Calculated properties

SevenNet-l3i5 (machine-learned potential) gives PbZrO3 in R-3 a ΔHf of -2.4 eV per atom. r2SCAN predicts that Cd2Hg4S5Te in P3, trigonal has a V/N of 27 Å³ per atom. r2SCAN gives an In atom occupying a vanadium lattice site (In_{V}) in A15 V3Pd in Pm-3n, cubic (substitution level 1/24) a DOS within ~0.4 eV of EF of 1.149 states/eV per atom. LDA gives the (100) surface of MgLaCu2Al in I-4m2 (8.3 Å film) a work function Φ of 3.6 eV. AM05 predicts that a neutral C interstitial defect (C_{i}) in Sc3Ga in Pm-3m, cubic (Sc-rich limit, 32-atom supercell) (remark: doubtful: it includes the strain energy of another functional's geometry) has an energy of formation of -2.0 eV. HSE06 predicts that ordered Hf0.2Ti0.8C in C2/m, monoclinic has a calculated band gap of 0.0 eV. LDA gives a neutral As-on-Al antisite defect (As_{Al}) (site 1 of 3) in Ga3Al3P4As2 in P3m1, trigonal (vs. pure elements, 48 atoms/cell) (remark: doubtful: it includes the strain energy of another functional's geometry) an energy of formation of 2.4 eV. r2SCAN gives a Te atom occupying an As lattice site (Te_{As}) (site 2 of 2) in Ga7P3As4 in R3, rhombohedral (substitution level 1/8) (remark: doubtful) a ΔE_sub of 1.4 eV. r2SCAN+rVV10 predicts that a neutral Ta-on-Pt antisite defect (Ta_{Pt}) in TaFePt2 in I4/mmm, tetragonal (36-atom host supercell) has a DOS within ~0.4 eV of EF of 0.539 states/eV per atom, a spin polarization near the Fermi level of -25.07 %, a total spin moment ms of the cell of 22.96 μ_B and a maximum spin magnetic moment on a single atom of 2.917 μ_B. HSE06 gives the (100) surface plane of ordered GaP0.4As0.4Sb0.2 in C2, monoclinic (film thickness 8.9 Å) a calculated band gap of 1.2 eV. PBEsol+U gives Tl2TiFCl4 in P4/mmm, tetragonal a maximum spin magnetic moment on a single atom of 0.913 μ_B. r2SCAN gives a (001) film of Ni3GeSi2 (about 8 Å thick ({101} on the underlying tetragonal axes)) a work function Φ of 4.7 eV.